{"compound": "3C-SiC", "space_group": "F-43m", "system": "interstitial Pd", "method": "r2SCAN with HSE06 band edges", "remark": "a lower state may be missing; a further charge may be stable", "highest stable charge q [e]": 2, "q_min (lowest stable charge state) [e]": 0.00}